| Crystal | Symmetry | Case | Functional | Remark | Result | experiment |
|---|---|---|---|---|---|---|
| Ca3AlN3 | P21/c | (011)-oriented surface | r²SCAN | - | γ_surf 1.2 J m⁻² | - |
| AlAsO3 | R-3 | - | HSE | - | calculated E_g^dir 6.14 eV; calculated electronic band gap E_g with SOC included 5.54 eV; crystallographic density D_x 3.43 g/cm³; formation energy ΔE_cp relative to the most competing phases -6 meV atom⁻¹ | - |
| RhPd3Sb8 | P2/m | - | r²SCAN+rVV10 | - | G-modulus 40 GPa; Young modulus 107 GPa | - |
| Sc3ZnGa3 | C2/m | - | r²SCAN | - | magnetic moment per atom 0.1 μB/atom | - |
| Ca2Pd3Ge | R-3m | - | r²SCAN, from the Fermi surface | - | direction-averaged plasma frequency 4.17 eV | - |
| Sc2OsAl | P4/mmm | - | r²SCAN | - | ΔE_f -0.6 eV/atom | - |
| As2Se3 | R-3m | - | r²SCAN+D4 | - | G-modulus 24 GPa; Young modulus 60 GPa | As2Se3 (amorphous): shear modulus = 7 GPa; As2Se3 (amorphous, glass): Young's modulus = 18.3 GPa |
| Bi4Te3S3 | R3m | - | r²SCAN+D4 | - | crystallographic density D_x 7.14 g/cm³; formation energy ΔE_cp relative to the most competing phases 14 meV atom⁻¹ | - |
| Ga6Se7 | P21/m | - | HSE | - | calculated band gap 1.3 eV | - |
| Y3GaO6 | R-3 | - | r²SCAN | - | atomic volume 13 Å³ per atom | - |
| InS | P63/mmc | - | r²SCAN+rVV10 | - | ΔE_f -0.7 eV/atom | InS (Pnnm): formation enthalpy = -33 kcal/mol, or -0.716 eV/atom (298 K) |
| Ba2MnTiO5 | Ima2 | - | r²SCAN+U | without LO-TO splitting | highest phonon wavenumber at q = 0 (without LO–TO splitting) 738 1/cm | - |